First-principles data

Compound & Case & Theory & Remark & Relative energy with respect to AbA BaB stacking [meV per unit cell] \\
\hline
bilayer of H-MoSeTe (Se-Mo-Te from the bottom) on H-MoSeTe (Te-Mo-Se from the bottom) midway between AbA BaB and AbA CbC stacking & bottom-up stacking notation, uppercase anions & HSE06-D3(BJ) on r2SCAN+rVV10 geometries & not checked against measurements; sensitive to the layer spacing, which this method didn't relax & 30.07 \\